The band of the antisymmetric C-H stretch of CH3 bonded to N (the higher in wavenumber of 2 such; 5 modes per cell) at the reacting site after the step O-SiMe3* + Sn(NMe2)4 → O-Sn(NMe2)3* + SiMe3(NMe2) (earlier: SiMe3(NMe2) binds at O-H and loses NMe2 as HNMe2) on α-cristobalite SiO₂(101) surface with 4.9 single silanol groups per nm² (1.6 nm² surface cell) was studied in rev-vdW-DF2 (remark: the product may have lower forms), where its d_avg of the bonds involved in the stretching mode equals 1.101 angstrom.
The band of the O-H stretch of hydrogen-bonded OH bonded to Ga and In (one mode per cell) at the reacting site after the step O-H* + AlMe3 → O-AlMe2* + CH4 on InGaZnO₄ (amorphous, surface OH: 6.9 nm⁻²) (1.2 nm² surface cell) was studied in r2SCAN+rVV10 (remark: one small patch, and a learned potential made the glass; the product may have lower forms), where its d_avg of the bonds involved in the stretching mode equals 0.979 angstrom, its bond-projected interatomic force constant in Cartesian coordinates equals 41.6 eV/Å² and its H···O hydrogen bond distance equals 1.84 angstrom.
Within PBEsol, the band of the Ga-N stretch of NH2 bonded to Ga (mixed with the antisymmetric Ga-N stretch of NH bonded to three Ga; 6 modes per cell) on GaN(10-10), with one NH2 on each top Ga and one H on each top N (1.0 nm² cell) is found to have a d_avg of the bonds involved in the stretching mode of 1.894 angstrom.
The band of the Mo-O stretch of OH bonded to three Mo (one mode per cell) at the reacting site after the step H2O → OH* + H* (H2O dissociates at a bond to H) on Mo(110), with half a layer of O in threefold hollows (2×1) (1.1 nm² cell) was studied in PBEsol (remark: the product may have lower forms), where its d_avg of the bonds involved in the stretching mode equals 2.183 angstrom.
Within rev-vdW-DF2, the band of the symmetric N-H stretch of NH2 bonded to Hf (3 modes per cell) at the reacting site before the step N-H* + N-Hf(NH2)3* → (N)2Hf(NH2)2* + NH3 (earlier: HfCl4 binds at N-H and loses Cl as HCl, then NH3 replaces the grafted group's Cl with NH2, releasing HCl (three times)) on (0001) surface of β-Si₃N₄ bearing 6.0 NH₂ and 6.0 NH per square nanometer (1.5 nm² surface cell) is found to have a d_avg of the bonds involved in the stretching mode of 1.023 angstrom.
The band of the antisymmetric Al-F stretch of F bonded to two Al (one mode per cell) on a-Al₂O₃ surface at a coverage of 7.2 F atoms per nm² (1.1 nm² surface cell) was studied in rev-vdW-DF2 (remark: one small patch, and a learned potential made the glass), where its d_avg of the bonds involved in the stretching mode equals 1.798 angstrom.
Within PBEsol, the band of the antisymmetric Si-C stretch of CH3 bonded to Si (mixed with the rock of CH3 bonded to Si; 2 modes per cell) at the reacting site after the step O-H* + SiMe3(NMe2) → O-SiMe3* + HNMe2 on GaAs(110), with one OH on each top Ga and one H on each top As (1.4 nm² cell) (remark: the product may have lower forms) is found to have a d_avg of the bonds involved in the stretching mode of 1.873 angstrom.
Within PBEsol, the band of the O-H stretch of OH bonded to two Hf (one mode per cell) at the reacting site before the step O-H* + O-HfCl3* → (O)2HfCl2* + HCl (earlier: HfCl4 binds at O-H and loses Cl as HCl; one surface proton had also moved) on hydroxylated monoclinic HfO₂(001) (bridging OH density 7.6 nm⁻²) (1.1 nm² surface cell) is found to have a d_avg of the bonds involved in the stretching mode of 0.970 angstrom.
The band of the symmetric C-H stretch of CH3 bonded to Ru (one mode per cell) at the reacting site after the step Pt(MeCp)Me3 → Pt(MeCp)Me2* + Me* on Ru(0001), with a quarter layer of O in hcp hollows (2×2) (1.0 nm² cell) was studied in PBEsol (remark: the product may have lower forms), where its d_avg of the bonds involved in the stretching mode equals 1.104 angstrom.
Within r2SCAN+rVV10, the band of the C-C stretch of CH bonded to two C and Ru (the higher in wavenumber of 2 such; 2 modes per cell) at the reacting site after the step RuCp2 → Ru(C5H5)* + C5H5* on bare copper (111) substrate (0.9 nm² surface cell) (remark: the product may have lower forms) is found to have a d_avg of the bonds involved in the stretching mode of 1.432 angstrom and a bond-projected interatomic force constant in Cartesian coordinates of 27.7 eV/Å².
The band of the Si-H stretch of SiH bonded to Ge and two Si (one mode per cell) at the reacting site after the step AsH3(g) → AsH2* + H* (at two bonded surface atoms (bare Ge and bare Ge)) on (110)-oriented silicon with hydrogen surface termination outside the reaction site (1.3 nm² surface cell) was studied in PBEsol (remark: the product may have lower forms), where its d_avg of the bonds involved in the stretching mode equals 1.509 angstrom.
Within PBEsol, the band of the Rh-O stretch of O bonded to C and Rh (one mode per cell) at the reacting site after the step CoCp(CO)2 → Co(C5H5)(CO)* + CO* on bare Rh(111) (1.0 nm² cell) (remark: the product may have lower forms) is found to have a d_avg of the bonds involved in the stretching mode of 2.152 angstrom.